transition-state theory on rev-vdW-DF2//r²SCAN+rVV10 predicts that the reaction CoCp(CO)2 → Co(C5H5)(CO)* + CO* (CoCp(CO)2 = dicarbonyl(cyclopentadienyl)cobalt) at a full inhibitor layer of aniline (bound by aniline → C6H6N* + ½ H2; 5.4 per nm²), less one molecule per cell, on pristine Cu(111) (1.48 nm² supercell, gas pressure 10 Pa) (remark: not checked against measurements; from a constrained structure, not a true saddle; the product can fall back, so it assumes a further step that takes 1 s; the top may be a constrained point on the way into the layer; with estimated vibrations) has a log10 of the net turnover frequency in s⁻¹ at 150 °C, neglecting competing reactions of -34.4, a log10 of the net turnover frequency in s⁻¹ at 250 °C, neglecting competing reactions of -30.4 and a log10 of the net turnover frequency in s⁻¹ at 350 °C, neglecting competing reactions of -27.6.

transition-state theory on HSE06-D3(BJ)//r²SCAN+rVV10 predicts that the reaction O-H* + MoCl5 → O-MoCl4* + HCl at a full inhibitor layer of octylphosphonic acid (bound by OctPO3H2 → OctPO3H2*; 4.5 per nm²) on a-Al2O3 with an OH site density of 7.2 sites/nm² (1.11 nm² supercell, gas pressure 10 Pa) (remark: not checked against measurements; from a constrained structure, not a true saddle; one patch of a glass that a learned potential made; the final products' energy is unknown; the reference layer relaxed to a lower form; the slab has a lower form; with estimated vibrations) has a log10 of the net turnover frequency in s⁻¹ at 250 °C, neglecting competing reactions of -49.0, a log10 of the net turnover frequency in s⁻¹ at 400 °C, neglecting competing reactions of -38.6 and a log10 of the net turnover frequency in s⁻¹ at 550 °C, neglecting competing reactions of -32.0.

transition-state theory on ωB97M-V//r²SCAN+rVV10 gives the reaction Ru(dmbd)(CO)3 → RuC9H10O3* (in which its C bonds to the surface's O; Ru(dmbd)(CO)3 = tricarbonyl(2,3-dimethylbutadiene)ruthenium) on bare noncrystalline HfO2 (1.19 nm² supercell, gas pressure 10 Pa) (remark: r2SCAN+rVV10 missed its lab check on sticking probabilities; one patch of a glass that a learned potential made; the product can fall back, so it assumes a further step that takes 1 s) a log10 of the net turnover frequency in s⁻¹ at 150 °C, neglecting competing reactions of -0.8, a log10 of the net turnover frequency in s⁻¹ at 250 °C, neglecting competing reactions of -3.5, a log10 of the net turnover frequency in s⁻¹ at 350 °C, neglecting competing reactions of -5.7 and a log10 of the net turnover frequency in s⁻¹ at 450 °C, neglecting competing reactions of -7.3.

transition-state theory on r²SCAN+rVV10 gives the reaction RuCpEt(CO)2 → Ru(C5H5)(CO)2* + Et* (RuCpEt(CO)2 = dicarbonyl(cyclopentadienyl)(ethyl)ruthenium) at a full inhibitor layer of bis(dimethylamino)dimethylsilane (bound by SiMe2(NMe2)2 → SiC4H12N* + C2H6N*; 1.1 per nm²), less one molecule per cell, on bare TiN(100) (1.78 nm² cell, gas at 10 Pa) (remark: not checked against measurements; its electronic state is in doubt; the product can fall back, so it assumes a further step that takes 1 s; with estimated vibrations) a log10 of the net turnover frequency in s⁻¹ at 150 °C, neglecting competing reactions of 3.6, a log10 of the net turnover frequency in s⁻¹ at 250 °C, neglecting competing reactions of 2.9 and a log10 of the net turnover frequency in s⁻¹ at 350 °C, neglecting competing reactions of 1.3.

transition-state theory on rev-vdW-DF2//r²SCAN+rVV10 predicts that the reaction MoCl5 → MoCl4* + Cl* at a full inhibitor layer of butanal (bound by butanal → C4H7O* + ½ H2; 4.0 per nm²), less one molecule per cell, on bare W(110) (1.48 nm² cell, gas at 10 Pa) (remark: not checked against measurements; other bonds change too; the inhibitors move aside, over an unknown barrier; the product can fall back, so it assumes a further step that takes 1 s; with estimated vibrations) has a log10 of the net turnover frequency in s⁻¹ at 250 °C, neglecting competing reactions of -7.6, a log10 of the net turnover frequency in s⁻¹ at 400 °C, neglecting competing reactions of -5.7 and a log10 of the net turnover frequency in s⁻¹ at 550 °C, neglecting competing reactions of -4.5.

transition-state theory on r²SCAN+rVV10 predicts that the reaction C3H9Si* → CH3* + C2H6Si* at a full inhibitor layer of (dimethylamino)trimethylsilane (bound by SiMe3(NMe2) → SiC3H9* + C2H6N*; 1.1 per nm²) on Ru(0001) surface covered by a quarter monolayer of oxygen on hcp sites in a (2×2) pattern (A = 1.76 nm² per cell) (remark: this method missed its lab check on layers' densities and losses; faster ways of decomposing weren't searched; the product can fall back, so it assumes a further step that takes 1 s; the products may lie far above their lowest places; with estimated vibrations) has a log10 of the net turnover frequency in s⁻¹ at 150 °C, neglecting competing reactions of -9.3, a log10 of the net turnover frequency in s⁻¹ at 250 °C, neglecting competing reactions of -7.6, a log10 of the net turnover frequency in s⁻¹ at 350 °C, neglecting competing reactions of -6.5 and a log10 of the net turnover frequency in s⁻¹ at 450 °C, neglecting competing reactions of -5.7.

transition-state theory on optB88-vdW//r²SCAN+rVV10 gives the reaction [C6H13S]* + MoCl5 → Cl* + [C6H13S]MoCl4* at a full inhibitor layer of hexanethiol (bound by HexSH → C6H13S* + ½ H2; 5.9 per nm²) on pristine Mo(110) (1.54 nm² supercell, gas pressure 10 Pa) (remark: not checked against measurements; each molecule is taken to wait as the bound ion; from a constrained structure, not a true saddle; the adsorbed precursor is ionized, so this holds only at about one per cell; the product can fall back, so it assumes a further step that takes 1 s; the top may be a constrained point on the way into the layer; with estimated vibrations) a log10 of the net turnover frequency in s⁻¹ at 250 °C, neglecting competing reactions of -15.7, a log10 of the net turnover frequency in s⁻¹ at 400 °C, neglecting competing reactions of -12.4 and a log10 of the net turnover frequency in s⁻¹ at 550 °C, neglecting competing reactions of -10.9.

transition-state theory on rev-vdW-DF2//r²SCAN+rVV10 predicts that the reaction [C4H10O3P]* + HfCl4 → Cl* + [C4H10O3P]HfCl3* at a full inhibitor layer of butylphosphonic acid (bound by BuPO3H2 → PC4H10O3* + ½ H2; 5.4 per nm²), less one molecule per cell, on pristine Co(0001) (1.47 nm² supercell, gas pressure 10 Pa) (remark: not checked against measurements; from a constrained structure, not a true saddle; the product can fall back, so it assumes a further step that takes 1 s; the top may be a constrained point on the way into the layer; with estimated vibrations) has a log10 of the net turnover frequency in s⁻¹ at 150 °C, neglecting competing reactions of -6.0, a log10 of the net turnover frequency in s⁻¹ at 250 °C, neglecting competing reactions of -5.1 and a log10 of the net turnover frequency in s⁻¹ at 350 °C, neglecting competing reactions of -5.8.

transition-state theory on ωB97M-V//r²SCAN+rVV10 gives the reaction MoOF3* + H2 → MoHF3(OH)* on amorphous WO3 with 4.1 OH per nm² (a model of tungsten's native oxide), carrying the product of O-H* + MoOF4 → O-MoOF3* + HF (1.46 nm² cell, gas at 10 Pa) (remark: not checked against measurements; from a constrained structure, not a true saddle; one patch of a glass that a learned potential made; the precursor's own reaction is doubtful; the product can fall back, so it assumes a further step that takes 1 s; with estimated vibrations) a log10 of the net turnover frequency in s⁻¹ at 150 °C, neglecting competing reactions of -23.2, a log10 of the net turnover frequency in s⁻¹ at 250 °C, neglecting competing reactions of -19.7, a log10 of the net turnover frequency in s⁻¹ at 350 °C, neglecting competing reactions of -18.4 and a log10 of the net turnover frequency in s⁻¹ at 450 °C, neglecting competing reactions of -17.4.

transition-state theory on HSE06-D3(BJ)//r²SCAN+rVV10 gives the reaction O-[C3H9Si]* + HfCl4 → O-HfCl3* + [C3H9Si]Cl at a full inhibitor layer of (dimethylamino)trimethylsilane (bound by SiMe3(NMe2) + H* → SiC3H9* + C2H7N; 2.5 per nm²), less one molecule per cell, on α-cristobalite SiO2(101) with 4.9 Q³ silanols per nm² (1.63 nm² supercell, gas pressure 10 Pa) (remark: not checked against measurements; with estimated vibrations) a log10 of the net turnover frequency in s⁻¹ at 150 °C, neglecting competing reactions of -14.0, a log10 of the net turnover frequency in s⁻¹ at 250 °C, neglecting competing reactions of -10.9 and a log10 of the net turnover frequency in s⁻¹ at 350 °C, neglecting competing reactions of -9.3.

transition-state theory on rev-vdW-DF2//r²SCAN+rVV10 gives the reaction Si-H* + GeCl4 → Si-GeCl3* + HCl on (110) face of silicon in which every outermost atom carries one hydrogen atom (1.25 nm² supercell, gas pressure 10 Pa) (remark: this method missed its lab check on sticking probabilities; with estimated vibrations) a log10 of the net turnover frequency in s⁻¹ at 150 °C, neglecting competing reactions of -22.4, a log10 of the net turnover frequency in s⁻¹ at 250 °C, neglecting competing reactions of -18.1, a log10 of the net turnover frequency in s⁻¹ at 350 °C, neglecting competing reactions of -15.1 and a log10 of the net turnover frequency in s⁻¹ at 450 °C, neglecting competing reactions of -13.0.

transition-state theory on rev-vdW-DF2//r²SCAN+rVV10 predicts that the reaction O-H* + HfCl4 → O-HfCl3* + HCl at a full inhibitor layer of (dimethylamino)trimethylsilane (bound by SiMe3(NMe2) + H* → SiC3H9* + C2H7N; 2.8 per nm²) on w-CoO(0001) with a bridging OH density of 5.7 × 10¹⁴ cm⁻² (Co native oxide model) (1.40 nm² supercell, gas pressure 10 Pa) (remark: not checked against measurements; from a constrained structure, not a true saddle; other bonds change too; the inhibitors move aside, over an unknown barrier; the top may be a constrained point on the way into the layer; this method nearly closes the oxide's gap; with estimated vibrations) has a log10 of the net turnover frequency in s⁻¹ at 150 °C, neglecting competing reactions of -18.4, a log10 of the net turnover frequency in s⁻¹ at 250 °C, neglecting competing reactions of -15.3 and a log10 of the net turnover frequency in s⁻¹ at 350 °C, neglecting competing reactions of -13.2.

transition-state theory on optB88-vdW//r²SCAN+rVV10 predicts that the reaction Ru(CO)3(tmm·H)* + H2 → RuH(CO)3(tmm·H)* + H* (with that H on an atom that held the fragment) on disordered RuO2 layer on Ru(0001), with 3.8 OH per nm² (a model of ruthenium's native oxide), carrying the product of O-H* + Ru(tmm)(CO)3 → O-Ru(CO)3(tmm·H)* (1.57 nm² cell, gas at 10 Pa) (remark: not checked against measurements; its electronic state is in doubt; one patch of a glass that a learned potential made; the product can fall back, so it assumes a further step that takes 1 s; the reference surface relaxed to a lower form; with estimated vibrations) has a log10 of the net turnover frequency in s⁻¹ at 150 °C, neglecting competing reactions of -17.4, a log10 of the net turnover frequency in s⁻¹ at 250 °C, neglecting competing reactions of -16.2, a log10 of the net turnover frequency in s⁻¹ at 350 °C, neglecting competing reactions of -15.4 and a log10 of the net turnover frequency in s⁻¹ at 450 °C, neglecting competing reactions of -14.8.

transition-state theory on optB88-vdW//r²SCAN+rVV10 gives the reaction MoCl5 → MoCl4* + Cl* at a full inhibitor layer of trimethoxy(propyl)silane (bound by Si(nPr)(OMe)3 + H* → SiC5H13O2* + CH4O; 2.3 per nm²), less one molecule per cell, on m-ZrO2(-111) hydroxylated with 4.5 bridging OH nm⁻² (1.33 nm² supercell, gas pressure 10 Pa) (remark: not checked against measurements; from a constrained structure, not a true saddle; in the adsorbed product the ligand only bridges to the surface; no saddle was found; other bonds change too; with estimated vibrations) a log10 of the net turnover frequency in s⁻¹ at 250 °C, neglecting competing reactions of 4.1, a log10 of the net turnover frequency in s⁻¹ at 400 °C, neglecting competing reactions of 4.1 and a log10 of the net turnover frequency in s⁻¹ at 550 °C, neglecting competing reactions of 3.9.

transition-state theory on r²SCAN+rVV10 gives the reaction Si-H* + Mo(PhEt)2 → Si-Mo(PhEt)(PhEt·H)* (Mo(PhEt)2 = bis(ethylbenzene)molybdenum) on H-terminated 4H-SiC(0001) (one H per surface Si atom) (0.98 nm² supercell, gas pressure 10 Pa) (remark: this method missed its lab check on sticking probabilities; a higher saddle may lie on the way; a lower path may exist; a structure isn't fully relaxed; crowded by its periodic images; on the hexagonally stacked one of this polytype's two terraces; other bonds change too; the product can fall back, so it assumes a further step that takes 1 s; with estimated vibrations) a log10 of the net turnover frequency in s⁻¹ at 150 °C, neglecting competing reactions of -42.3, a log10 of the net turnover frequency in s⁻¹ at 250 °C, neglecting competing reactions of -36.8, a log10 of the net turnover frequency in s⁻¹ at 350 °C, neglecting competing reactions of -33.1 and a log10 of the net turnover frequency in s⁻¹ at 450 °C, neglecting competing reactions of -30.4.

transition-state theory on r²SCAN+rVV10 gives the reaction Ge-H* + MoO2Cl2 → Ge-MoO2Cl* + HCl on hydrogen-passivated Si0.5Ge0.5(100)-(2×1) surface with a single H on every dimer atom (1.22 nm² supercell, gas pressure 10 Pa) (remark: this method missed its lab check on sticking probabilities; one random arrangement of the alloy; with estimated vibrations) a log10 of the net turnover frequency in s⁻¹ at 150 °C, neglecting competing reactions of -8.1, a log10 of the net turnover frequency in s⁻¹ at 250 °C, neglecting competing reactions of -6.5, a log10 of the net turnover frequency in s⁻¹ at 350 °C, neglecting competing reactions of -5.4 and a log10 of the net turnover frequency in s⁻¹ at 450 °C, neglecting competing reactions of -4.6.

transition-state theory on r²SCAN+rVV10 predicts that the reaction O-H* + Ru(EtCp)2 → O-Ru(EtCp)* + EtCpH (Ru(EtCp)2 = bis(ethylcyclopentadienyl)ruthenium) on Cu2O(100) with 5.6 bridging OH/nm² (model of native copper oxide) (1.43 nm² supercell, gas pressure 10 Pa) (remark: this method missed its lab check on sticking probabilities) has a log10 of the net turnover frequency in s⁻¹ at 150 °C, neglecting competing reactions of -12.7, a log10 of the net turnover frequency in s⁻¹ at 250 °C, neglecting competing reactions of -10.3, a log10 of the net turnover frequency in s⁻¹ at 350 °C, neglecting competing reactions of -8.8 and a log10 of the net turnover frequency in s⁻¹ at 450 °C, neglecting competing reactions of -7.7.